Simulation summary

Calculations on orthorhombic BaSr₂Pd (Cmcm) with r2SCAN+rVV10 (remark: metallic, and in good metals electrons carry most of the heat) yield a Pugh ratio (K/G) of 2.03, a vl of 2.60 km/s, a S-wave velocity VS of 1.42 km/s, an average sound speed v_avg of 1.58 km/s, a Debye characteristic temperature of 137 K and a minimum phonon thermal conductivity of 0.25 W/(m·K).

Calculations on trigonal BaAgScF₆ (P3̄1c) with DFT-r2SCAN yield a mean Ag Bader volume of 20.9 Å³, a mean Ba Bader volume of 26.9 Å³, a mean Sc Bader volume of 8.1 Å³ and a mean F Bader volume of 17.2 Å³.

Calculations on tetragonal Sc₂Ir₅AlSi₂ (P4/mbm) with DFT-r2SCAN yield a plasma energy of 4.44 eV, an rms band velocity at the Fermi level of 6.69 ×10⁵ m/s, a product of resistivity and mean free path of 17.6 ×10⁻¹⁶ Ω m², a smallest intraband plasma frequency of 1.77 eV, a Drude plasma energy (maximum over directions) of 7.28 eV and a ρλ along the most favorable axis of 6.85 ×10⁻¹⁶ Ω m².

Calculations on monoclinic Mg₂PdAu₆ (C2/m) with DFT-r2SCAN yield a reflectivity for light of wavelength 450 nm of 51 %, a reflectivity for light of wavelength 550 nm of 65 %, a reflectivity for light of wavelength 633 nm of 73 % and a reflectivity for light of wavelength 650 nm of 74 %.

Calculations on orthorhombic Ba₂PdPtBi₄ (Amm2) with r2SCAN+rVV10 yield a Ba 5d PDOS at EF (states/eV/Ba atom) of 0.26, a Pd 4d PDOS at EF (states/eV/Pd atom) of 0.18, a Pt 5d PDOS at EF (states/eV/Pt atom) of 0.23, a Bi 6s PDOS at EF (states/eV/Bi atom) of 0.027 and a Bi 6p PDOS at EF (states/eV/Bi atom) of 0.36.

With DFT-r2SCAN, we obtain for monoclinic Ca₃Hf₂TaN₆ (C2/m) a D(EF) of 0.15 per eV per atom.

With r2SCAN+rVV10, we obtain for Sr2ZnInN (P21/m) a ρλ figure of merit along the worst transport axis of 306 ×10⁻¹⁶ Ω m².

With DFT-r2SCAN, we obtain for tetragonal Ca₂Pd₄AuSb₃ (P4̄m2) a ratio of absorption cross-section to particle volume for a small sphere suspended in water at wavelengths of 400 to 700 nm of 29 μm²/μm³ and a ratio of absorption cross-section to particle volume for a small sphere suspended in water at wavelengths of 700 to 1350 nm of 7.0 μm²/μm³.

Calculations on tetragonal LiScPd₂ (P4/mmm) with DFT-r2SCAN yield a magnitude of the Sc quadrupole coupling constant of 11.9 MHz, a frequency of the uppermost Sc NQR line of 2.56 MHz, an electric field gradient Vzz at Pd of -6.01 ×10²¹ V/m², an EFG asymmetry parameter η at the Pd site of 0.00, a magnitude of the Pd quadrupole coupling constant of 96.0 MHz and a frequency of the uppermost Pd NQR line of 28.8 MHz.

With r2SCAN+rVV10 shifted to the HSE06 gap, we obtain for FrPH2 (Pmmn) a theoretical absorption onset energy minus bandgap of 0.04 eV, a direct-transition absorption onset at α = 10 × 10⁴ cm⁻¹ of 3.78 eV, an α_direct at λ = 589 nm of 0.00 per μm and an ideal solar cell efficiency η (thickness L = 0.5 μm, direct absorption) of 9.8 %.

With r2SCAN+U shifted to the HSE06 gap, we obtain for KWO(P2O7) (P21/c) a n(589 nm) at 13° from the a axis of 1.70, an index of refraction along b at a wavelength of 589 nm of 1.70 and a refractive index at 589 nm at 10° to the c axis of 1.81.

With DFT-r2SCAN, we obtain for cubic La₁₂Ni₆Sb (Im3̄) a ratio of absorption cross-section to particle volume for a small sphere suspended in water at wavelengths of 400 to 700 nm of 18 μm²/μm³ and a ratio of absorption cross-section to particle volume for a small sphere suspended in water at wavelengths of 700 to 1350 nm of 5.3 μm²/μm³.

Calculations on monoclinic CoMo₂Sb₂O₁₀ (C2/c) with r2SCAN+U yield a second-order elastic constant C11 of 78.8 GPa, a second-order elastic constant C12 of 20.8 GPa, a second-order elastic constant C13 of 16.7 GPa, a second-order elastic constant C22 of 85.0 GPa, a second-order elastic constant C23 of 31.5 GPa and a second-order elastic constant C33 of 127 GPa.

Calculations on elpasolite Rb₂NaCrF₆ with r2SCAN+U shifted to the HSE06 gap yield a direct-transition absorption onset at α = 10 × 10⁴ cm⁻¹ of 8.61 eV, an α_direct at λ = 589 nm of 0.00 per μm and an ideal solar cell efficiency η (thickness L = 0.5 μm, direct absorption) of 0.0 %.

Calculations on orthorhombic Fe₅O₄F₈ (Cmmm) with r2SCAN+U yield a second-order elastic constant C11 of 251 GPa, a second-order elastic constant C12 of 19.0 GPa, a second-order elastic constant C13 of 66.6 GPa, a second-order elastic constant C22 of 211 GPa, a second-order elastic constant C23 of 55.5 GPa and a second-order elastic constant C33 of 225 GPa.

With DFT-r2SCAN, we obtain for orthorhombic MgInGa (Amm2) a D(EF) of 0.37 per eV per atom.